First-principles data

TaV (P21/m, #11), (1 0 0) face, 11.0 Å thick film
functional: RPBE
remark: doubtful: it includes the strain energy of another functional's geometry
surface energy: 2.65 J/m²

ScInN2 (P4/mmm, #123), (1 1 0) face, 4.6 Å thick film
functional: revPBE
theoretical smallest direct gap: 0.638 eV

BeZn4SeTe4 (Cm), Ga substituting for Zn (site 4 of 4), 1 in 12
functional: MACE-MPA-0 (machine-learned potential)
substitution energy: 0.65 eV

hexagonal gallium monophosphide, (10-10) face, 16.6 Å thick film
functional: HSE06@PBE
ionization potential: 5.61 eV
experimental value: GaP (F-43m): ionisation energy = 6.05 eV

LiNbO3-type lithium metatantalate, (11-20) face, 7.8 Å thick film
functional: PBE0@PBE
electron affinity: 3.01 eV

cubic barium silicide
functional: LDA
theoretical band gap: 0.00 eV
experimental value: BaSi2 (orthorhombic): band gap = 1.3 eV (polycrystal, resistivity vs temperature)

diamond-cubic Ge (Fd-3m)
functional: PBE
shear modulus (Hill average): 42.72 GPa
Young's modulus (Hill average): 103.2 GPa
elastic constant C11: 102.4 GPa
elastic constant C12: 37.01 GPa
elastic constant C44: 51.09 GPa
Poisson's ratio (Hill average): 0.208
experimental value: shear modulus = 54.8 GPa, Young's modulus = 141 GPa (single crystal), C11 = 129 GPa (diamond), C12 = 48 GPa (single crystal, 300 K), C44 = 67 GPa (cubic, single crystal, 298 K, adiabatic), Poisson's ratio = 0.27 (diamond, 300 K)

Hf2SSe2Te (P3m1, #156), V_Hf (q = 0) (next to 3 Se and 3 Te), supercell of 24 atoms
functional: LDA
remark: doubtful
density of states within about 0.4 eV of the Fermi level: 0.230 states/eV per atom

Li3Ag (Fm-3m, #225), (1 1 0) face, 4.5 Å thick film
functional: AM05
remark: doubtful
density of states within about 0.2 eV of the Fermi level: 0.392 states/eV per atom

L12 Au3Cu
functional: PBEsol
remark: doubtful
density of states within about 0.2 eV of the Fermi level: 0.319 states/eV per atom

Fe4Ni (C2/m, #12), (1 0 0) face, 5.7 Å thick film
functional: revPBE
work function: 3.61 eV

MgCd2ZnS4 (P3m1, #156), Cd_Zn (q = 0), (0001) biaxial strain ε = +0.5%, 32-atom cell, relative to the pure elements
functional: PBEsol
formation energy: 0.20 eV

α-elemental tin, (0 0 1) face, film thickness: 6.5 Å, termination: H
functional: PBEsol
ionization potential: 5.03 eV

YAlO3 (yttrium monoaluminate) (R-3c, #167)
functional: PBEsol
formation energy: -3.42 eV per atom
experimental value: YAlO3 (perovskite, Pnma): formation enthalpy = -1813.4 kJ/mol (298 K)

InGaSe2 (P63mc, #186), 2D sheet, 1L nanosheet
functional: HSE06@PBE
remark: doubtful
electron affinity: 3.94 eV

MoP2 (molybdenum diphosphide) (C2/m, #12), (1 0 0) face, 3.7 Å thick film
functional: r2SCAN
density of states within about 0.2 eV of the Fermi level: 0.620 states/eV per atom

ScVS2Se2 (P3m1), neutral S vacancy (next to 3 Sc), 24-atom cell, from the pure elements
functional: r²SCAN+rVV10
remark: doubtful: it includes the strain energy of another functional's geometry
formation energy: 1.23 eV

InGaSSe (R3m, #160)
functional: PBE0@PBE
theoretical smallest direct gap: 1.672 eV

LiCoO2 (lithium cobaltate) (P4/mmm, #123)
functional: PBE
lattice constant a: 2.943 Å
lattice constant c: 3.777 Å
density: 4.970 g/cm³
mean distance to the nearest neighbour: 1.888 Å
shortest distance between two atoms: 1.888 Å
experimental value: LiCoO2 (layered rhombohedral, R-3m): density = 5.05 g/cm³

Ti2SnGeO8 (P-1)
functional: MACE-MPA-0 (machine-learned potential)
remark: doubtful: the cell and its end members may not have kept one structure
energy of mixing from Sn3GeO8 and Ti3GeO8 in the C2/m structure: 23.95 meV/atom

Li2PdIn (F-43m, #216)
functional: PBEsol
density of states within about 0.2 eV of the Fermi level: 0.369 states/eV per atom
mean Fermi velocity: 8.881 10⁵ m/s

Sc2V (P-6m2)
functional: PBEsol
lattice constant a: 4.692 Å
lattice constant c: 2.995 Å
density: 4.096 g/cm³
mean distance to the nearest neighbour: 2.804 Å
shortest distance between two atoms: 2.709 Å

Ba2SrSn3O9 (P-3m1, #164)
functional: r2SCAN
remark: doubtful: it includes the strain energy of another functional's geometry
formation energy: -2.50 eV per atom

Si2CGe (R3m, #160)
functional: r2SCAN
lattice constant a: 3.460 Å
lattice constant c: 35.15 Å